Calculated properties

## (11-20) YScAsTe surface (R3m, #160), 6.0 Å thick
r2SCAN+D3(BJ)-ATM results
E<sub>surf</sub>: 1.2 J m-2

## Al<sub>4</sub>HfZr<sub>2</sub>C<sub>6</sub> (R-3m, #166), neutral native Zr interstitial, supercell size: 52 atoms
DFT-r2SCAN results
maximum atomic displacement in the host lattice: 0.668 Å

## Pt<sub>6</sub>AuSn (P4/mmm, #123), neutral Au antisite on the Sn site, 32-atom simulation cell, with respect to the elemental phases
DFT-PBEsol results
E<sub>f</sub>: 1.6 eV

## Ca5LaN4 (C2/m), (100) surface, 7.6 Å film
DFT-HSE06 results
workfunction: 3.1 eV

## (0 0 1) MnIr<sub>2</sub>Ni<sub>6</sub> surface (P-1, #2), 16.2 Å thick
r2SCAN+rVV10 results
remark: not the ground state
total magnetic moment per atom: 1.0 μ_B/atom

## ordered Cs<sub>2</sub>S<sub>0.5</sub>Te<sub>0.25</sub>Se<sub>0.25</sub> (C2/m, #12)
DFT-r2SCAN results
bulk modulus B<sub>0</sub>: 13 GPa

## YScCu<sub>2</sub>O<sub>4</sub> (P-3m1, #164)
MACE-MPA-0+D3(BJ) (machine-learned potential) results
remark: without LO-TO splitting
highest optical phonon frequency at Γ: 732 cm^-1

## NbMoS2Se2 (C2/m), sheet, 2 layers
LDA (VWN) results
electronic DOS in a window of about ±0.2 eV centered on the Fermi energy: 0.566 states/eV per atom

## Hf2Zn2Ga (P4/mbm), Sn substituting for Ga, 1 in 6
DFT-PBEsol results
electronic DOS in a window of about ±0.4 eV centered on the Fermi energy: 0.486 states/eV per atom

## ordered Ge<sub>0.5</sub>Si<sub>2</sub>Sn<sub>0.5</sub>C<sub>2</sub> (Cm, #8), Ge-site Al, substitution level 1/5
DFT-r2SCAN results
electronic DOS in a window of about ±0.4 eV centered on the Fermi energy: 0.086 states/eV per atom

## (1 1 0) Fe<sub>5</sub>Co<sub>3</sub>PdNi surface (P4mm, #99), 3.8 Å thick
HISS results
total magnetic moment per atom: 2.3 μ_B/atom

## Mo<sub>2</sub>As<sub>3</sub> (C2/m, #12)
DFT (LDA) results
electronic DOS in a window of about ±0.4 eV centered on the Fermi energy: 0.446 states/eV per atom

## (0 1 0) Mg<sub>3</sub>SSe<sub>2</sub> surface (Cc, #9), 12.4 Å thick
DFT-r2SCAN results
EA: 2.9 eV

## RbAg<sub>2</sub>Cl<sub>3</sub> (Immm, #71)
r2SCAN+D3(BJ) results
CBM effective mass: 0.37 m0

## Cu<sub>2</sub>Ni<sub>4</sub>Pd (Cm, #8)
MACE-MPA-0 (machine-learned potential) results
isotropic aggregate V<sub>S</sub>: 2.720 km/s
Debye temperature from elastic constants: 396.9 K

## Ni8Ga2Sb, (001) film, about 11 Å thick (on the ordered crystal's own axes)
PBEsol+DMFT results
calculated band-gap energy: 0.0 eV

## Mg<sub>4</sub>Au<sub>3</sub>Ge (P4/mmm, #123), neutral Ge antisite on the Mg site (next to 8 Au and 6 Mg), 32-atom simulation cell, with respect to the elemental phases
PET-MAD-S 1.6 (machine-learned potential) results
E<sub>f</sub>: 1.6 eV

## (1 0 0) Y<sub>4</sub>NbN<sub>5</sub> surface (I4, #79), 11.2 Å thick
r2SCAN+SOC results
workfunction: 2.1 eV

## MnFe<sub>3</sub>Co<sub>4</sub>Ni<sub>8</sub> (Pmm2, #25), Ni-site Cu (site 1 of 8), 12.5% Cu doping
DFT-r2SCAN results
electronic DOS in a window of about ±0.4 eV centered on the Fermi energy: 0.607 states/eV per atom
spin polarisation of the electronic states near the Fermi level: -52.69 %
net μ<sub>spin</sub> per cell: 23.37 Bohr magnetons
maximum site-projected spin moment: 3.553 Bohr magnetons

## Mo<sub>2</sub>RuCu (P4mm, #99)
MACE-MPA-0 (machine-learned potential) results
lowest Γ-point phonon frequency excluding acoustic modes (imaginary reported as negative): 19.52 cm^-1

## Ti<sub>2</sub>Ta<sub>2</sub>NbRu<sub>5</sub> (P4/mmm, #123), Ru-site Fe (13-fold site), substitution level 1/20
DFT-r2SCAN results
electronic DOS in a window of about ±0.4 eV centered on the Fermi energy: 0.560 states/eV per atom
spin polarisation of the electronic states near the Fermi level: 0.37 %
net μ<sub>spin</sub> per cell: 2.656 Bohr magnetons
maximum site-projected spin moment: 2.269 Bohr magnetons

## (1 0 0) SrIrNiSb<sub>2</sub> surface (P4/nmm, #129), 6.8 Å thick
DFT-HSE06 results
workfunction: 3.8 eV

## (10-10) CuAuO<sub>2</sub> surface (P6<sub>3</sub>/mmc, #194), 12.9 Å thick
HISS results
total magnetic moment per atom: 0.3 μ_B/atom

## WMoAl2 (P4mm), (110) surface, 9.1 Å film
DFT-r2SCAN results
workfunction: 4.5 eV

## HfNb<sub>11</sub> (C2/m, #12)
HSE03 results
electronic DOS in a window of about ±0.4 eV centered on the Fermi energy: 1.251 states/eV per atom

## ordered Mg<sub>2.5</sub>Cd<sub>0.5</sub>Y<sub>4</sub>Ag (I4/mmm, #139)
PET-MAD-S 1.6 (machine-learned potential) results
bulk modulus B<sub>0</sub>: 47 GPa

## diphosphorus triselenide (C2/m, #12)
PET-OMat-S+D3(BJ) (machine-learned potential) results
mean atomic volume: 21 Å^3/atom

## TaRuCu2 (I4/mmm), Mo substituting for Ru, 1 in 9
DFT-PBEsol results
electronic DOS in a window of about ±0.4 eV centered on the Fermi energy: 0.428 states/eV per atom

## (10-10) Zr<sub>3</sub>IrGa<sub>5</sub> surface (P-62m, #189), 11.5 Å thick
DFT-r2SCAN results
mean nearest-neighbour distance: 2.615 Å
slab thickness d between the centres of the outermost atoms: 10.14 Å
shortest interatomic distance: 2.520 Å

## U<sub>2</sub>Ir<sub>2</sub>Sn (P4/mbm, #127)
DFT-r2SCAN results
remark: doubtful
mean atomic volume: 21 Å^3/atom

## (0 1 0) Ag<sub>2</sub>SnSe<sub>3</sub> surface (Fdd2, #43), 6.4 Å thick
DFT-HSE06 results
calculated band-gap energy: 0.7 eV
experiment: bulk Ag2SnSe3 (phase not stated): band gap = 0.81 eV (293 K, photoelectric gap, photoconductivity)

## FeCo<sub>3</sub> (Pm-3m, #221)
DFT-r2SCAN results
electronic DOS in a window of about ±0.4 eV centered on the Fermi energy: 0.704 states/eV per atom
spin polarisation of the electronic states near the Fermi level: -65.63 %
maximum site-projected spin moment: 2.870 Bohr magnetons